First-principles data

Task: estimate the HSE06 on r2SCAN geometries result for an O atom (bonded to 2 In and 1 Ga; 2.52 Å from the defect) at an O vacancy holding one H (charge +1; as H on metal; the missing O was bonded to 2 In and 2 Ga; nearest metals Ga at 1.8 Å, In at 2.1 Å, Ga at 2.3 Å, In at 2.5 Å and In at 3.6 Å) in non-crystalline InGaZnO4 formed by cooling at 270 kelvin per picosecond (remark: such values missed their lab check; a learned potential made the glass).
Answer: quadrupole coupling C_Q of ¹⁷O 5.60 MHz